First-principles data

r²SCAN+U gives olivine-type CaMnGeO4 a mean Ca on-site force constant of 138 N/m, a mean Mn on-site force constant of 130 N/m, a mean Ge on-site force constant of 582 N/m and a mean O on-site force constant of 216 N/m.

r²SCAN gives BaMg2(PO4)2 (R-3) a mean Ba on-site force constant of 72 N/m, a mean Mg on-site force constant of 188 N/m, a mean P on-site force constant of 1016 N/m and a mean O on-site force constant of 338 N/m.

r²SCAN predicts that IrSiTe (P21/c) has a mean Ir on-site force constant of 290 N/m, a mean Si on-site force constant of 208 N/m and a mean Te on-site force constant of 193 N/m.

r²SCAN+rVV10 predicts that Cs2Ba3Cu2Sb2S10 (C2/m) has a mean Cs on-site force constant of 36 N/m, a mean Ba on-site force constant of 58 N/m, a mean Cu on-site force constant of 67 N/m, a mean Sb on-site force constant of 185 N/m and a mean S on-site force constant of 104 N/m.

r²SCAN predicts that Ba2Y(CO3)2F3 (Pbcn) has a mean Ba on-site force constant of 107 N/m, a mean Y on-site force constant of 237 N/m, a mean C on-site force constant of 901 N/m, a mean O on-site force constant of 391 N/m and a mean F on-site force constant of 74 N/m.

r²SCAN+U predicts that Fr2Ti2O5 (C2/m) has a mean Fr on-site force constant of 49 N/m, a mean Ti on-site force constant of 473 N/m and a mean O on-site force constant of 198 N/m.

r²SCAN+rVV10 gives Sr2ZnAsP (Cmc21) a mean Sr on-site force constant of 85 N/m, a mean Zn on-site force constant of 71 N/m, a mean As on-site force constant of 108 N/m and a mean P on-site force constant of 96 N/m.

r²SCAN gives potassium metaarsenite (Pbcm) a mean K on-site force constant of 44 N/m, a mean As on-site force constant of 411 N/m and a mean O on-site force constant of 211 N/m.

r²SCAN+rVV10 gives La4N2Te3 (C2/m) a mean La on-site force constant of 142 N/m, a mean N on-site force constant of 139 N/m and a mean Te on-site force constant of 72 N/m.

r²SCAN+rVV10 gives CrGeTe3 (R-3) a mean Cr on-site force constant of 129 N/m, a mean Ge on-site force constant of 187 N/m and a mean Te on-site force constant of 104 N/m.

r²SCAN+rVV10 gives C10H14B2Cl4MnN2O4 (P-1) a mean Cl on-site force constant of 55 N/m.

r²SCAN+rVV10 predicts that Sr2CaP2 (Cmc21) has a mean Sr on-site force constant of 64 N/m, a mean Ca on-site force constant of 109 N/m and a mean P on-site force constant of 85 N/m.

r²SCAN predicts that Al2Ge2O7 (C2/c) has a mean Al on-site force constant of 380 N/m, a mean Ge on-site force constant of 611 N/m and a mean O on-site force constant of 320 N/m.

r²SCAN gives TaPt3 (Pmmn) a mean Ta on-site force constant of 177 N/m and a mean Pt on-site force constant of 183 N/m.

r²SCAN predicts that CaAl2SiN4 (Pmn21) has a mean Ca on-site force constant of 184 N/m, a mean Al on-site force constant of 315 N/m, a mean Si on-site force constant of 541 N/m and a mean N on-site force constant of 330 N/m.

r²SCAN+rVV10 predicts that Ba2SrGa2As4 (C2/m) has a mean Ba on-site force constant of 55 N/m, a mean Sr on-site force constant of 86 N/m, a mean Ga on-site force constant of 105 N/m and a mean As on-site force constant of 96 N/m.

r²SCAN+rVV10 predicts that MnRuSe2 (P-4m2) has a mean Mn on-site force constant of 156 N/m, a mean Ru on-site force constant of 205 N/m and a mean Se on-site force constant of 139 N/m.

r²SCAN predicts that PtGaTaO6 (P42nm) has a mean Pt on-site force constant of 676 N/m, a mean Ga on-site force constant of 249 N/m, a mean Ta on-site force constant of 426 N/m and a mean O on-site force constant of 259 N/m.

r²SCAN gives SrIn3 (P63/mmc) a mean Sr on-site force constant of 54 N/m and a mean In on-site force constant of 46 N/m.

r²SCAN predicts that Na3AuO2 (P42/mnm) has a mean Na on-site force constant of 60 N/m, a mean Au on-site force constant of 204 N/m and a mean O on-site force constant of 162 N/m.

r²SCAN+U gives Ba2CoF6 (P-1) a mean Ba on-site force constant of 108 N/m, a mean Co on-site force constant of 223 N/m and a mean F on-site force constant of 78 N/m.

r²SCAN predicts that Ba4Nb2TeO12 (R3m) has a mean Ba on-site force constant of 109 N/m, a mean Nb on-site force constant of 533 N/m, a mean Te on-site force constant of 688 N/m and a mean O on-site force constant of 190 N/m.

r²SCAN predicts that BaRuIrO6 (P312) has a mean Ba on-site force constant of 70 N/m, a mean Ru on-site force constant of 557 N/m, a mean Ir on-site force constant of 671 N/m and a mean O on-site force constant of 205 N/m.

r²SCAN predicts that elpasolite Cs2NaBiF6 (Fm-3m) has a mean Cs on-site force constant of 33 N/m, a mean Na on-site force constant of 56 N/m, a mean Bi on-site force constant of 242 N/m and a mean F on-site force constant of 56 N/m.

r²SCAN+rVV10 predicts that MgGa2Te2Se2 (P1) has a mean Mg on-site force constant of 87 N/m, a mean Ga on-site force constant of 141 N/m, a mean Te on-site force constant of 114 N/m and a mean Se on-site force constant of 119 N/m.

r²SCAN+rVV10 gives zirconium pentatelluride (Cmcm) a mean Zr on-site force constant of 180 N/m and a mean Te on-site force constant of 89 N/m.

r²SCAN predicts that Sr2CuRhO6 (I4/m) has a mean Sr on-site force constant of 100 N/m, a mean Cu on-site force constant of 168 N/m, a mean Rh on-site force constant of 495 N/m and a mean O on-site force constant of 142 N/m.

r²SCAN gives BaYF5 (C2/c) a mean Ba on-site force constant of 113 N/m, a mean Y on-site force constant of 262 N/m and a mean F on-site force constant of 88 N/m.

r²SCAN+rVV10 gives chalcopyrite ZnSiSb2 a mean Zn on-site force constant of 99 N/m, a mean Si on-site force constant of 169 N/m and a mean Sb on-site force constant of 155 N/m.

r²SCAN+rVV10 gives C2H4O2 (Pna21) a mean C on-site force constant of 878 N/m, a mean H on-site force constant of 222 N/m and a mean O on-site force constant of 500 N/m.

r²SCAN gives MnGeO (Imm2) a mean Mn on-site force constant of 129 N/m, a mean Ge on-site force constant of 76 N/m and a mean O on-site force constant of 110 N/m.

r²SCAN gives Cs2Cu3TiF12 (P21/c) a mean Cs on-site force constant of 24 N/m, a mean Cu on-site force constant of 247 N/m, a mean Ti on-site force constant of 493 N/m and a mean F on-site force constant of 121 N/m.